First-principles data

non-crystalline In2O3, In atom (bonded to 5 O and 1 H; to 6 O without the defect; 1.95 Å from the defect) at an O vacancy holding one H (charge +1; as H on metal; the missing O was bonded to 3 In; nearest metals In at 2.1 Å, In at 2.2 Å, In at 2.3 Å, In at 3.1 Å and In at 3.2 Å)
functional: HSE06 on r2SCAN geometries
remark: such values missed their lab check, which had only other elements; a learned potential made the glass; the sign means little, as η is near 1
QCC C_Q for In-115: -96 MHz

amorphous In-Ga mixed oxide with a molar In-to-Ga ratio of 2:1, In atom (bonded to 5 O at 2.06 to 2.22 Å), quenched structure 5, no defects
functional: LAK on r2SCAN geometries
remark: such values missed their lab check, which had only other elements; a learned potential made the glass
QCC C_Q for In-115: 159 MHz

amorphous In-Zn oxide (In:Zn = 2:1), In atom (bonded to 6 O; to 5 O without the defect; 3.50 Å from the defect) at an O vacancy holding two H (charge +2; as one H on metal and a hydroxyl; the missing O was bonded to 4 In; nearest metals In at 1.9 Å, In at 2.0 Å, In at 2.4 Å, In at 2.6 Å and In at 3.3 Å)
functional: DFT (r2SCAN)
remark: such values missed their lab check, which had only other elements; a learned potential made the glass; includes a lasting rearrangement of the glass
QCC C_Q for In-115: -135 MHz
asymmetry parameter of the nuclear quadrupole interaction: 0.14

amorphous phase of In-Ga-Zn-O with 4:1:1 cation stoichiometry, In atom (bonded to 6 O; 3.58 Å from the defect) at an O vacancy (charge +2; the missing O was bonded to 3 In and 1 Ga; nearest metals Ga at 2.3 Å, In at 2.6 Å, In at 2.6 Å, In at 2.6 Å and Zn at 2.7 Å)
functional: DFT (r2SCAN)
remark: such values missed their lab check, which had only other elements; a learned potential made the glass
QCC C_Q for In-115: 221 MHz
asymmetry parameter of the nuclear quadrupole interaction: 0.44

amorphous phase of In-Ga-Zn-O with 3:1:2 cation stoichiometry, In atom (bonded to 5 O; 3.90 Å from the defect) at an O vacancy holding two H (charge +2; as one H on metal and a hydroxyl; the missing O was bonded to 4 In; nearest metals In at 2.1 Å, In at 2.3 Å, In at 2.3 Å, In at 2.6 Å and Ga at 3.5 Å)
functional: DFT (r2SCAN)
remark: such values missed their lab check, which had only other elements; a learned potential made the glass; the sign means little, as η is near 1
QCC C_Q for In-115: -185 MHz
asymmetry parameter of the nuclear quadrupole interaction: 0.94

amorphous In-Zn mixed oxide with a molar In-to-Zn ratio of 1:2, In atom (bonded to 6 O; 2.84 Å from the defect) at an O vacancy holding two H (charge 0; as two H on metals; the missing O was bonded to 1 In and 3 Zn; nearest metals Zn at 1.8 Å, In at 1.8 Å, Zn at 2.2 Å, Zn at 2.7 Å and In at 3.2 Å)
functional: LAK on r2SCAN geometries
remark: such values missed their lab check, which had only other elements; a learned potential made the glass
QCC C_Q for In-115: 230 MHz

amorphous phase of In-Ga-Zn-O with 5:1:6 cation stoichiometry, In atom (bonded to 5 O; to 6 O without the defect; 2.40 Å from the defect) at an O vacancy (charge +2; the missing O was bonded to 3 In; nearest metals In at 2.1 Å, In at 2.3 Å, In at 2.4 Å, In at 3.0 Å and In at 3.2 Å)
functional: LAK on r2SCAN geometries
remark: such values missed their lab check, which had only other elements; a learned potential made the glass
QCC C_Q for In-115: 197 MHz

amorphous In-Ga oxide (In:Ga = 1:1), In atom (bonded to 5 O; to 6 O without the defect; 2.51 Å from the defect) at an O vacancy (charge +2; the missing O was bonded to 2 In and 2 Ga; nearest metals Ga at 2.0 Å, Ga at 2.1 Å, In at 2.4 Å, In at 2.5 Å and Ga at 3.2 Å)
functional: DFT (r2SCAN)
remark: such values missed their lab check, which had only other elements; a learned potential made the glass
QCC C_Q for In-115: 152 MHz
asymmetry parameter of the nuclear quadrupole interaction: 0.34

amorphous In-Ga-Zn oxide (In:Ga:Zn = 2:3:1), In atom (with a share of the trapped electrons; neighbours O at 2.14, 2.17 and 2.30 Å; nearest metal Zn at 2.74 Å; 1.99 Å from the defect) at an O vacancy with one H 3.0 Å away (charge -1; as H on metal; the missing O was bonded to 2 Ga and 1 Zn; the metals nearest to the vacant site are Zn at 1.8 Å, In at 2.0 Å, In at 2.5 Å, Ga at 3.3 Å and Ga at 3.5 Å)
functional: HSE06 on r2SCAN geometries
remark: such values missed their lab check, which had only other elements; a learned potential made the glass; metals trap two of the electrons, and in HSE06 such forms are almost never as stable as charge +1; includes a lasting rearrangement of the glass
QCC C_Q for In-115: -392 MHz
asymmetry parameter of the nuclear quadrupole interaction: 0.80

amorphous In-Ga mixed oxide with a molar In-to-Ga ratio of 1:5, In atom (bonded to 4 O; to 5 O without the defect; 2.22 Å from the defect) at an O vacancy holding one H (charge +1; as H on metal; the missing O was bonded to 1 In and 2 Ga; nearest metals Ga at 1.7 Å, In at 2.2 Å, Ga at 2.8 Å, Ga at 3.0 Å and Ga at 3.3 Å)
functional: HSE06 on r2SCAN geometries
remark: such values missed their lab check, which had only other elements; a learned potential made the glass; includes a lasting rearrangement of the glass
QCC C_Q for In-115: 145 MHz

amorphous In-Ga-Zn oxide (In:Ga:Zn = 1:3:2), In atom (bonded to 5 O; 3.60 Å from the defect) at interstitial H (charge +1; as a hydroxyl; nearest metals Ga at 2.5 Å, Ga at 2.5 Å, Ga at 3.3 Å, Zn at 3.4 Å and Ga at 3.5 Å)
functional: LAK on r2SCAN geometries
remark: such values missed their lab check, which had only other elements; a learned potential made the glass
QCC C_Q for In-115: -138 MHz

amorphous In-Zn oxide (In:Zn = 1:5), In atom (neighbours O at 2.02, 2.08, 2.20, 2.24, 2.26 and 2.49 Å; nearest metal Zn at 2.85 Å; 2.74 Å from the defect) at interstitial H (charge +1; as a hydroxyl; nearest metals Zn at 2.4 Å, Zn at 2.4 Å, Zn at 2.6 Å, Zn at 2.6 Å and In at 2.7 Å)
functional: DFT (r2SCAN)
remark: such values missed their lab check, which had only other elements; a learned potential made the glass
QCC C_Q for In-115: -339 MHz
asymmetry parameter of the nuclear quadrupole interaction: 0.79

amorphous In-Zn oxide (In:Zn = 5:1), In atom (neighbours O at 2.13, 2.17, 2.20, 2.34 and 2.42 Å; H at 1.80 Å; nearest metal In at 3.23 Å; 1.8 Å from the defect) at an O vacancy holding two H (charge 0; as two H on metals; the missing O was bonded to 3 In; nearest metals In at 2.0 Å, In at 2.3 Å, In at 2.5 Å, Zn at 2.9 Å and In at 3.4 Å)
functional: DFT (r2SCAN)
remark: such values missed their lab check, which had only other elements; a learned potential made the glass
QCC C_Q for In-115: 335 MHz
asymmetry parameter of the nuclear quadrupole interaction: 0.48

amorphous In-Ga-Zn oxide (In:Ga:Zn = 10:1:1), In atom (with a share of the trapped electrons; neighbours O at 2.15, 2.16, 2.17 and 2.39 Å; nearest metal In at 2.96 Å; 2.18 Å from the defect) at an O vacancy holding one H (charge -1; as H on metal; the missing O was bonded to 3 In; nearest metals In at 1.8 Å, In at 2.2 Å, In at 2.2 Å, In at 2.9 Å and In at 3.6 Å)
functional: HSE06 on r2SCAN geometries
remark: such values missed their lab check, which had only other elements; a learned potential made the glass; it may ionize in a larger cell; metals trap two of the electrons, and in HSE06 such forms are almost never as stable as charge +1; the sign means little, as η is near 1
QCC C_Q for In-115: -186 MHz
asymmetry parameter of the nuclear quadrupole interaction: 0.87

amorphous InGaZnO4 (cooled at 3 K/ps), In atom (bonded to 5 O; 3.56 Å from the defect) at an O vacancy (charge +2; the missing O was bonded to 2 In and 1 Ga; nearest metals In at 2.0 Å, Ga at 2.1 Å, Ga at 2.5 Å, In at 2.7 Å and Ga at 3.3 Å)
functional: LAK on r2SCAN geometries
remark: such values missed their lab check, which had only other elements; a learned potential made the glass
QCC C_Q for In-115: -295 MHz

amorphous phase of In-Ga-Zn-O with 1:2:1 cation stoichiometry, In atom (neighbours O at 2.06, 2.09, 2.20 and 2.28 Å; H at 1.78 Å; nearest metal Ga at 3.04 Å; 1.78 Å from the defect) at an O vacancy with one H 3.9 Å away (charge -1; as H on metal; the missing O was bonded to 1 In and 2 Ga; the metals nearest to the vacant site are In at 1.4 Å, Ga at 1.7 Å, Zn at 2.2 Å, Ga at 2.8 Å and Zn at 3.6 Å)
functional: LAK on r2SCAN geometries
remark: such values missed their lab check, which had only other elements; a learned potential made the glass; metals trap two of the electrons, and in HSE06 such forms are almost never as stable as charge +1
QCC C_Q for In-115: -341 MHz
asymmetry parameter of the nuclear quadrupole interaction: 0.86